DFT results

Be4TeO7 (F-43m) by DFT-r2SCAN -> average second-order on-site IFC of Be atoms 269 N/m, average second-order on-site IFC of Te atoms 807 N/m, average second-order on-site IFC of O atoms 315 N/m
tetragonal TiCrPdO$_6$ (No. 102) by DFT-r2SCAN -> average second-order on-site IFC of Pd atoms 553 N/m, average second-order on-site IFC of Cr atoms 339 N/m, average second-order on-site IFC of Ti atoms 228 N/m, average second-order on-site IFC of O atoms 226 N/m
monoclinic V$_2$MnSe$_4$ (No. 12) by DFT-r2SCAN -> average second-order on-site IFC of Mn atoms 68 N/m, average second-order on-site IFC of V atoms 156 N/m, average second-order on-site IFC of Se atoms 121 N/m
tetragonal ScSmSi (No. 139) by DFT-r2SCAN -> average second-order on-site IFC of Sm atoms 93 N/m, average second-order on-site IFC of Sc atoms 90 N/m, average second-order on-site IFC of Si atoms 93 N/m
rhombohedral CaGeF (No. 166) by DFT-r2SCAN -> average second-order on-site IFC of Ca atoms 87 N/m, average second-order on-site IFC of Ge atoms 148 N/m, average second-order on-site IFC of F atoms 68 N/m
YMgRh4In2 (P4/mmm) by DFT-r2SCAN -> average second-order on-site IFC of Y atoms 169 N/m, average second-order on-site IFC of Mg atoms 96 N/m, average second-order on-site IFC of Rh atoms 124 N/m, average second-order on-site IFC of In atoms 150 N/m
Ca2ZnPN (P21/m) by DFT-r2SCAN -> average second-order on-site IFC of Ca atoms 100 N/m, average second-order on-site IFC of Zn atoms 157 N/m, average second-order on-site IFC of P atoms 118 N/m, average second-order on-site IFC of N atoms 160 N/m
orthorhombic TiLaO$_3$ (No. 62) by r²SCAN+U -> average second-order on-site IFC of La atoms 167 N/m, average second-order on-site IFC of Ti atoms 290 N/m, average second-order on-site IFC of O atoms 150 N/m
TlFeSe2 (C2/m) by r²SCAN+rVV10 -> average second-order on-site IFC of Tl atoms 20 N/m, average second-order on-site IFC of Fe atoms 178 N/m, average second-order on-site IFC of Se atoms 104 N/m
monoclinic V$_2$ScO$_6$ (No. 8) by r²SCAN+U -> average second-order on-site IFC of Sc atoms 202 N/m, average second-order on-site IFC of V atoms 494 N/m, average second-order on-site IFC of O atoms 234 N/m
tetragonal Cd$_4$CsP$_3$ (No. 123) by r²SCAN+rVV10 -> average second-order on-site IFC of Cs atoms 22 N/m, average second-order on-site IFC of Cd atoms 73 N/m, average second-order on-site IFC of P atoms 96 N/m
cubic HfRu$_2$Si (No. 225) by DFT-r2SCAN -> average second-order on-site IFC of Ru atoms 246 N/m, average second-order on-site IFC of Hf atoms 293 N/m, average second-order on-site IFC of Si atoms 119 N/m
hexagonal AlAuTi (No. 194) by DFT-r2SCAN -> average second-order on-site IFC of Ti atoms 114 N/m, average second-order on-site IFC of Au atoms 130 N/m, average second-order on-site IFC of Al atoms 124 N/m
trigonal Nb$_2$CrBa$_3$O$_9$ (No. 164) by r²SCAN+U -> average second-order on-site IFC of Ba atoms 117 N/m, average second-order on-site IFC of Cr atoms 273 N/m, average second-order on-site IFC of Nb atoms 385 N/m, average second-order on-site IFC of O atoms 160 N/m
perovskite KCuF3 (I4/mcm) by DFT-r2SCAN -> average second-order on-site IFC of K atoms 38 N/m, average second-order on-site IFC of Cu atoms 247 N/m, average second-order on-site IFC of F atoms 92 N/m
tetragonal InKTe$_2$ (No. 140) by r²SCAN+rVV10 -> average second-order on-site IFC of K atoms 24 N/m, average second-order on-site IFC of In atoms 111 N/m, average second-order on-site IFC of Te atoms 80 N/m